compound  symmetry  functional  remark  formation energy [eV per atom]
CoCu$_{4}$Si$_{2}$S$_{7}$  #5  DFT (LDA)  not the ground state; doubtful: it includes the strain energy of another functional's geometry  -0.5
Zn$_{2}$Pb$_{4}$N$_{2}$AsP  #6  PBEsol+D3(BJ)  doubtful: it includes the strain energy of another functional's geometry  0.2
Ag$_{2}$CaSe$_{2}$  #164  DFT-PBEsol  -  -0.8
NiFe$_{7}$  #47  DFT-HSE06  -  -0.1
Ni$_{5}$CoFe$_{4}$Mn$_{2}$  #25  DFT-HSE06  doubtful: it includes the strain energy of another functional's geometry  0.0
AlIn$_{4}$N$_{3}$P$_{2}$  #8  DFT-HSE06  -  -0.2
Hf4CO  Pmmm  DFT-HSE06  doubtful: it includes the strain energy of another functional's geometry  -1.2
V2Se5  Pmmn  r2SCAN+rVV10  -  -0.4